First-principles data

* α-cristobalite SiO2(101) surface with 4.9 single silanol groups per nm², C atom (in C8H21HfO4; bonded to 3 H and C; C-C 1.51 Å; one of 2 alike) of reacted Hf(OEt)4 (turned into C8H21HfO4 (with H from the slab, on O)), coverage = 0.61/nm2: r2SCAN ΔSCF on r2SCAN+rVV10 geometries (remark: not checked against measurements; other products may be lower) core-level C 1s binding-energy shift (relative to C bonded to 3 H and C in gaseous Hf(OEt)4) -0.02 eV, initial-state part of the C 1s shift (relative to C bonded to 3 H and C in gaseous Hf(OEt)4) 0.54 eV, final-state (screening) part of the C 1s shift (relative to C bonded to 3 H and C in gaseous Hf(OEt)4) -0.56 eV
* clean NiSi(010) surface (indexed in Pnma with b as the shortest axis), C atom (bonded to 3 H and N; one of 2 alike) of intact adsorbed HNMe2, coverage = 0.89/nm2: r2SCAN ΔSCF on r2SCAN+rVV10 geometries (remark: not checked against measurements; the thin slab distorts; the surface is metastable, as it has a lower form) core-level C 1s binding-energy shift (relative to C bonded to 3 H and N in gaseous HNMe2, after adding the adsorbate-free surface's work function) -0.34 eV, initial-state part of the C 1s shift (relative to C bonded to 3 H and N in gaseous HNMe2, after adding the adsorbate-free surface's work function) 2.06 eV, final-state (screening) part of the C 1s shift (relative to C bonded to 3 H and N in gaseous HNMe2, after adding the adsorbate-free surface's work function) -2.40 eV
* Mo(110), with half a layer of O in threefold hollows (2×1), C atom (bonded to 3 F and C) of intact adsorbed CF3COOH, coverage 0.89 per nm²: PBEsol ΔSCF on r2SCAN+rVV10 geometries (remark: not checked against measurements; at best metastable, as a reacted form is lower) work-function-corrected C 1s BE shift (adsorbate-free surface Φ added) relative to C bonded to 3 F and C in gas-phase CF3COOH -1.70 eV
* pristine Ru(0001), C atom (in C12H13Ru; bonded to 2 C and Ru, and to Ru of the surface) of reacted (benzene)(1,3-cyclohexadiene)ruthenium (split into C12H13Ru (on Ru) and H (on Ru)), coverage = 0.99/nm2: PBEsol ΔSCF on r2SCAN+rVV10 geometries (remark: not checked against measurements; other products may be lower) core-level C 1s binding-energy shift (relative to C bonded to H, 2 C and Ru in gaseous Ru(C6H6)(chd), 1.42, 1.43 and 2.13 Å from its heavy neighbours, after adding the adsorbate-free surface's work function) -0.42 eV
* amorphous HfO2 with 6.7 OH per nm², C atom (bonded to 2 C and S) of intact adsorbed PhSH, coverage 0.84 per nm²: PBEsol ΔSCF on r2SCAN+rVV10 geometries (remark: not checked against measurements; one small patch, and a learned potential made the glass) core-level C 1s binding-energy shift (relative to C bonded to 2 C and S in gaseous PhSH) -0.75 eV
* amorphous Al2O3 bearing 7.2 OH groups per square nanometer, C atom (bonded to N and 3 C) of intact adsorbed tBuNH2, coverage = 0.90/nm2: HSE06 ΔSCF on r2SCAN+rVV10 geometries (remark: not checked against measurements; one small patch, and a learned potential made the glass; the surface is metastable, as it has a lower form) core-level C 1s binding-energy shift (relative to C bonded to N and 3 C in gaseous tBuNH2) 0.58 eV
* Ir(111)-(2×2) with 0.25 ML of O in fcc sites, C atom (in C5MoO5; bonded to O, and to 3 Ir of the surface) of reacted Mo(CO)6 (split into C5MoO5 (on Ir and O) and CO (on Ir)), coverage = 0.98/nm2: r2SCAN ΔSCF on r2SCAN+rVV10 geometries (remark: not checked against measurements; other products may be lower) chemical shift ΔEb of the C 1s photoelectron line after adding the work function of the surface without adsorbates, taking C attached to O and Mo in gas-phase Mo hexacarbonyl as zero -2.13 eV, initial-state part of the C 1s shift (relative to C bonded to O and Mo in gaseous hexacarbonylmolybdenum, after adding the adsorbate-free surface's work function) 0.91 eV, final-state (screening) part of the C 1s shift (relative to C bonded to O and Mo in gaseous hexacarbonylmolybdenum, after adding the adsorbate-free surface's work function) -3.04 eV
* pristine RuAl(110), C atom (bonded to F and 2 C, and to Ru of the surface; one of 2 alike) of intact adsorbed hexafluorobutadiene, coverage = 1.00/nm2: PBEsol ΔSCF on r2SCAN+rVV10 geometries (remark: not checked against measurements; at best metastable, as a reacted form is lower) core-level C 1s binding-energy shift (relative to C bonded to 2 C and F in gaseous C4F6, after adding the adsorbate-free surface's work function) -3.18 eV
* amorphous InGaZnO4 bearing 6.9 OH groups per square nanometer, C atom (in a molecule with no bond to the surface; bonded to 3 H and Si; one of 6 alike) of intact adsorbed SiMe3(NHSiMe3), coverage = 0.86/nm2: r2SCAN ΔSCF on r2SCAN+rVV10 geometries (remark: not checked against measurements; one small patch, and a learned potential made the glass; the surface is metastable, as it has a lower form) core-level C 1s binding-energy shift (relative to C bonded to 3 H and Si in gaseous SiMe3(NHSiMe3)) -0.34 eV, initial-state part of the C 1s shift (relative to C bonded to 3 H and Si in gaseous SiMe3(NHSiMe3)) 0.44 eV, final-state (screening) part of the C 1s shift (relative to C bonded to 3 H and Si in gaseous SiMe3(NHSiMe3)) -0.78 eV
* pristine TiN(100), C atom (bonded to H, N and 2 C; one of 2 alike) of intact adsorbed SiH3(NiPr2), coverage = 0.86/nm2: RPBE ΔSCF on r2SCAN+rVV10 geometries (remark: not checked against measurements; the hole is probably overscreened in this small cell) core-level C 1s binding-energy shift (relative to C bonded to H, N and 2 C in gaseous SiH3(NiPr2), after adding the adsorbate-free surface's work function) -1.99 eV
* (0001) face of beta-Si3N4 bearing 6.0 NH2 and 6.0 NH species per square nanometre, C atom (in C2H4O; bonded to 3 H and C) of reacted MeCHO (turned into C2H6NO (with NH2 from the slab, on Si)), coverage = 0.67/nm2: r2SCAN ΔSCF on r2SCAN+rVV10 geometries (remark: not checked against measurements; other products may be lower) core-level C 1s binding-energy shift (relative to C bonded to 3 H and C in gaseous MeCHO) -2.39 eV, initial-state part of the C 1s shift (relative to C bonded to 3 H and C in gaseous MeCHO) -1.10 eV, final-state (screening) part of the C 1s shift (relative to C bonded to 3 H and C in gaseous MeCHO) -1.29 eV
* pristine CoSi2(111) terminated by a complete Si–Co–Si triple layer, C atom (bonded to 2 H, N and C; one of 4 alike) of intact adsorbed SiH2(NEt2)2, coverage = 0.91/nm2: r2SCAN ΔSCF on r2SCAN+rVV10 geometries (remark: not checked against measurements; partly dissociated, with a bond stretched by over 18%; at best metastable, as a reacted form is lower) core-level C 1s binding-energy shift (relative to C bonded to 2 H, N and C in gaseous SiH2(NEt2)2, after adding the adsorbate-free surface's work function) -0.51 eV, initial-state part of the C 1s shift (relative to C bonded to 2 H, N and C in gaseous SiH2(NEt2)2, after adding the adsorbate-free surface's work function) 1.44 eV, final-state (screening) part of the C 1s shift (relative to C bonded to 2 H, N and C in gaseous SiH2(NEt2)2, after adding the adsorbate-free surface's work function) -1.95 eV